{"compound": "diamond cubic Si", "space_group": "Fd-3m", "system": "Au on Si's site next to interstitial H, charge +1, C1 symmetry", "method": "RPBE at r²SCAN's lattice", "bond length H-Si (at the defect, 64-site cell, one k-point) [Å]": 1.669}